DFT results

Q: What does LDA give for Sr2IrGe in R3m?
A: The formation energy is -0.50 eV atom⁻¹.

Q: What does r2SCAN give for Na$_2$CaCl$_4$ in C2/m, #12?
A: The formation energy is -2.34 eV atom⁻¹.

Task: estimate the r2SCAN-L result for RhCu$_2$Al$_3$ in P4/mmm, #123.
Answer: formation energy -0.48 eV atom⁻¹

Task: estimate the SevenNet-0 (machine-learned potential) result for LaPtIrGe2 in I-4m2.
Answer: formation energy -0.84 eV atom⁻¹

Task: estimate the r2SCAN-L result for Au$_2$B in Pnnm, #58.
Answer: formation energy 0.53 eV atom⁻¹

Task: estimate the HSE06 result for LaZn$_5$P in P4/mmm, #123.
Answer: formation energy -0.03 eV atom⁻¹

Q: What does LDA give for Rb$_2$CsIrCl$_6$ in I4/m, #87?
A: The formation energy is -1.80 eV atom⁻¹.

Q: What does vdW-DF-C09 give for Ba2V2O7 in C2/m?
A: The formation energy is -3.11 eV atom⁻¹.

Q: What does r2SCAN+rVV10 give for Cd$_4$ZnS$_4$Se in R3m, #160?
A: The formation energy is -0.84 eV atom⁻¹.

Q: What does HSE06 give for CuAgZnTiS$_4$ in I$\bar{4}$, #82 (remark: doubtful: it includes the strain energy of another functional's geometry)?
A: The formation energy is -0.82 eV atom⁻¹.

Q: What does PBEsol give for Ca$_2$Mg$_3$InZn$_4$ in C222, #21?
A: The formation energy is -0.20 eV atom⁻¹.

Q: What does PET-OMat-S (machine-learned potential) give for Fe5Ge in Cmmm?
A: The formation energy is -0.05 eV atom⁻¹.

Q: What does PBEsol give for In$_4$AuCu in I422, #97?
A: The formation energy is -0.10 eV atom⁻¹.

Task: estimate the r2SCAN result for GaAl3As4 in P2/m.
Answer: formation energy -0.22 eV atom⁻¹

Task: estimate the PET-OMat-S (machine-learned potential) result for CuCNSe in P6$_3$mc, #186.
Answer: formation energy 0.20 eV atom⁻¹

Q: What does r2SCAN+rVV10 give for Nb$_2$Se in P4/nmm, #129?
A: The formation energy is -0.63 eV atom⁻¹.